DFT results

Task: estimate the r²SCAN+rVV10 result for the reaction [C2H5O]* + Mo(PhEt)2 → [C2H5O]Mo(PhEt)* + PhEt (Mo(PhEt)2 = bis(ethylbenzene)molybdenum) at a full inhibitor layer of ethanol (bound by EtOH + OH* → C2H5O* + H2O; 5.4 per nm²) on amorphous Al2O3 with 7.2 OH per nm² (1.11 nm² cell) (remark: an unconfirmed saddle; one patch of a glass that a learned potential made; the slab has a lower form).
Answer: Mo–O distance between the reacting atoms in the transition state 2.47 Å, smallest of 6 reacting Mo–C interatomic distances at the saddle point 2.24 Å and transition-state Mo···C separation, maximum of 6 reacting pairs 2.83 Å